DFT results

[r2SCAN+rVV10] slab model of the orthorhombic Pbcn ZrO2 (110) surface (free-standing, 3 cation layers), clean slab, indexed to a 5.0 × 5.6 × 5.2 Å bulk cell (remark: not checked against measurements; the Pbcn crystal isn't quite a minimum; it may have no barrier to the lower form; only metastable): mean cation–O bond length for 2-coordinate O at the surface = 2.00 Å, average Bader charge of surface O_2c = -1.26 e, mean cation–O bond length for 3-coordinate O at the surface = 2.14 Å, average Bader charge of surface O_3c = -1.32 e, mean cation–O bond length for 4-coordinate O at the surface = 2.22 Å, average Bader charge of surface O_4c = -1.34 e
[r2SCAN+rVV10] free-standing (001) slab of tetragonal (P42/nmc) Hf0.5Zr0.5O2 with 6 cation layers, indexed with a = 3.6 Å, b = 3.6 Å, c = 5.2 Å, alternating Hf/Zr layers, no adsorbates (remark: not checked against measurements): mean cation–O bond length for 2-coordinate O at the surface = 2.02 Å, average Bader charge of surface O_2c = -1.27 e, mean cation–O bond length for 4-coordinate O at the surface = 2.25 Å, average Bader charge of surface O_4c = -1.33 e
[r2SCAN+rVV10] unsupported (100) nanosheet comprising 6 cationic layers of m-HfO2 (P21/c), 1 H2O adsorbed on each surface per 27 Å² cell (remark: not checked against measurements): mean cation–O bond length for 2-coordinate O at the surface = 1.97 Å, average Bader charge of surface O_2c = -1.22 e, mean cation–O bond length for 4-coordinate O at the surface = 2.21 Å, average Bader charge of surface O_4c = -1.36 e, average M–OH bond length for surface OH coordinated to 1 cation = 2.03 Å, net Bader charge averaged over surface OH units each bonded to 1 metal ion = -0.66 e